First-principles data

Q: What does r²SCAN give for the indium gallium aluminum antimonide InGa₂AlSb₄ [Amm2]?
A: The lowest optical phonon at the zone centre (negative if imaginary) is 36.94 cm⁻¹.

Q: What does rVV10 give for the indium tin fluoride In₂SnF₄ [I4/mmm]?
A: The lowest optical phonon at the zone centre (negative if imaginary) is 43.73 cm⁻¹.

Task: estimate the PBEsol result for intermetallic NbPd₂Al [P4/mmm] (under 8 GPa).
Answer: lowest optical phonon at the zone centre (negative if imaginary) 126.0 cm⁻¹

Q: What does PBEsol give for NaInGeF6 [P312]?
A: The lowest optical phonon at the zone centre (negative if imaginary) is 42.66 cm⁻¹, the mean electronic relative permittivity is 2.418, the long-wavelength refractive index (mean over directions) is 1.555 and the birefringence (extraordinary less ordinary index) is 0.026.

Task: estimate the PBE0-1/3 result for SrSnTeO₆ [P312].
Answer: lowest optical phonon at the zone centre (negative if imaginary) 125.5 cm⁻¹

Q: What does PET-OMat-S (machine-learned potential) give for RbAcSeTe [R3m]?
A: The lowest optical phonon at the zone centre (negative if imaginary) is 54.29 cm⁻¹.

Task: estimate the r²SCAN result for In₃PTe₂ [I4/mmm] (remark: doubtful: it relaxed to a cell whose proportions differ from the given one's by over 8%).
Answer: lowest optical phonon at the zone centre (negative if imaginary) 35.32 cm⁻¹

Task: estimate the MACE-MPA-0 (machine-learned potential) result for AuSO4 [I-4].
Answer: lowest optical phonon at the zone centre (negative if imaginary) 56.38 cm⁻¹

Task: estimate the PET-OMAD-S+D3(BJ) (machine-learned potential) result for the mercury zinc telluride HgZn₂Te₃ [Imm2].
Answer: lowest optical phonon at the zone centre (negative if imaginary) 26.51 cm⁻¹

Q: What does r²SCAN give for Ag₂ScBO₄ [I4̄] (strained +1.2% in shear between [100] and [001])?
A: The lowest optical phonon at the zone centre (negative if imaginary) is 62.33 cm⁻¹, the mean electronic relative permittivity is 4.583 and the long-wavelength refractive index (mean over directions) is 2.141.

Q: What does r²SCAN give for Ca₄Pt₂FeNiN₂ [I4/mmm] (biaxially strained by -1.6% in the (001) plane)?
A: The lowest optical phonon at the zone centre (negative if imaginary) is 33.62 cm⁻¹.

Q: What does PBEsol give for intermetallic Ca₂Rh₃Li [R3̄m]?
A: The lowest optical phonon at the zone centre (negative if imaginary) is 90.30 cm⁻¹.

Task: estimate the PBEsol result for SrTiN2 [R-3m].
Answer: lowest optical phonon at the zone centre (negative if imaginary) -141.7 cm⁻¹

Q: What does HISS give for intermetallic TaRhRuCu [F4̄3m]?
A: The lowest optical phonon at the zone centre (negative if imaginary) is 160.2 cm⁻¹.

Q: What does HSE06 give for intermetallic Ta₅Cu [C2/m]?
A: The lowest optical phonon at the zone centre (negative if imaginary) is 97.90 cm⁻¹.

Q: What does PET-OMat-S (machine-learned potential) give for ε-tetramanganese nitride?
A: The lowest optical phonon at the zone centre (negative if imaginary) is 97.98 cm⁻¹.

Q: What does PBEsol give for ScMoN3 [Ama2] (+4.5% biaxial strain in the (100) plane)?
A: The lowest optical phonon at the zone centre (negative if imaginary) is -104.4 cm⁻¹.

Q: What does PET-OMat-S (machine-learned potential) give for Au2SnInSb [P3m1]?
A: The lowest optical phonon at the zone centre (negative if imaginary) is 42.02 cm⁻¹.

Task: estimate the PET-OMAD-S (machine-learned potential) result for MgZn₇SSe₇ [P3m1].
Answer: lowest optical phonon at the zone centre (negative if imaginary) 23.28 cm⁻¹, mean lattice thermal conductivity at 300 K 10.38 W/(m K), lattice thermal conductivity across the c axis at 300 K 11.41 W/(m K), lattice thermal conductivity along the c axis at 300 K 8.329 W/(m K) and mean lattice thermal conductivity at 300 K with a single isotope of each element 10.80 W/(m K)

Q: What does r²SCAN give for SrRu₂S₄O₂ [C2] (biaxially strained by +2% in the (001) plane)?
A: The lowest optical phonon at the zone centre (negative if imaginary) is 52.66 cm⁻¹.

Task: estimate the PBEsol result for MgOsO4 [Pnc2].
Answer: lowest optical phonon at the zone centre (negative if imaginary) 164.3 cm⁻¹

Task: estimate the PBEsol result for Ca₅TeSe₄ [Immm] (under 1 GPa).
Answer: lowest optical phonon at the zone centre (negative if imaginary) 65.52 cm⁻¹, mean electronic relative permittivity 6.147 and long-wavelength refractive index (mean over directions) 2.479

Q: What does MACE-MPA-0 (machine-learned potential) give for the iridium aluminum germanide Ir₅Al₄Ge [P4/mmm] (+2% uniaxial strain parallel to [110])?
A: The lowest optical phonon at the zone centre (negative if imaginary) is 34.23 cm⁻¹.

Q: What does SevenNet-0 (machine-learned potential) give for CsTcF6 [Fm-3m]?
A: The lowest optical phonon at the zone centre (negative if imaginary) is 26.46 cm⁻¹.

Task: estimate the HSE06 result for the magnesium scandium oxide MgSc₃O [Pm3̄m] (strained +4.5% in shear between [110] and [001]).
Answer: lowest optical phonon at the zone centre (negative if imaginary) 207.9 cm⁻¹

Q: What does r²SCAN give for GaAl₂B₂Sb₅ [R3m] (-1.5% uniaxial strain parallel to [0001])?
A: The lowest optical phonon at the zone centre (negative if imaginary) is 39.09 cm⁻¹.

Task: estimate the PBEsol result for intermetallic Ba₂CuAu [P6₃/mmc] (+1.5% uniaxial strain parallel to [11̄00]).
Answer: lowest optical phonon at the zone centre (negative if imaginary) 11.73 cm⁻¹

Q: What does PBEsol give for intermetallic CoPtNi [Imm2]?
A: The lowest optical phonon at the zone centre (negative if imaginary) is 148.5 cm⁻¹.

Task: estimate the rVV10 result for GeInSbSe [P3m1].
Answer: lowest optical phonon at the zone centre (negative if imaginary) 37.98 cm⁻¹

Q: What does PBEsol give for Ni2InSn [P63/mmc]?
A: The lowest optical phonon at the zone centre (negative if imaginary) is 70.10 cm⁻¹, the resistivity from phonons at 300 K (in the basal plane) is 6.322 μΩ cm, the resistivity from phonons at 300 K (along c) is 14.38 μΩ cm, the electron-phonon coupling constant λ is 0.168 and the electrons' mean free path at 300 K is 16.89 nm.

Q: What does r²SCAN give for MgCd₄SSe₄ [Imm2]?
A: The lowest optical phonon at the zone centre (negative if imaginary) is 35.81 cm⁻¹, the mean lattice thermal conductivity at 300 K is 5.146 W/(m K) and the mean lattice thermal conductivity at 300 K with a single isotope of each element is 5.248 W/(m K).

Task: estimate the MACE-MPA-0 (machine-learned potential) result for intermetallic MgLu₂Zn [Fm3̄m].
Answer: lowest optical phonon at the zone centre (negative if imaginary) 72.51 cm⁻¹